{"compound": "monoclinic In5GaP3As3", "space_group": "Cm, monoclinic", "method": "hybrid DFT (HSE06)", "calculated widest gap near the Fermi level [eV]": 0.903, "calculated gap between filled and empty levels [eV]": 0.903}
{"compound": "SrHfP2O8", "space_group": "C2/m", "system": "neutral O interstitial, 36-atom cell", "method": "DD-RSH-CAM+SOC", "calculated widest gap near the Fermi level [eV]": 8.741, "calculated gap between filled and empty levels [eV]": 8.741}
{"compound": "ZnN2H4Te", "space_group": "P21", "system": "neutral H vacancy (site 4 of 4), 32-atom cell", "method": "DFT (r2SCAN)", "remark": "doubtful", "calculated widest gap near the Fermi level [eV]": 1.379}
{"compound": "rhombohedral CsLaSTe", "space_group": "R3m, rhombohedral", "system": "neutral Cs vacancy, supercell of 28 atoms", "method": "hybrid DFT (HSE06)", "calculated widest gap near the Fermi level [eV]": 2.413, "calculated gap between filled and empty levels [eV]": 0.000}